First-principles data

Formula & Symmetry & Case & Method & Remark & γ$_{surf}$ [J/m²] \\
\hline
scheelite-type F$_{4}$SrZn (123) surface & - & - & DFT (r2SCAN) & perhaps lowered by a distortion & 0.58 \\
KNa2 & P63/mmc & (10-12) surface & DFT (r2SCAN) & - & 0.19 \\
ZnBe2Se3 & Imm2 & (100) surface & DFT (r2SCAN) & - & 0.48 \\
Hf$_{2}$NSnZr (011) surface & Cmcm & - & DFT (r2SCAN) & - & 1.81 \\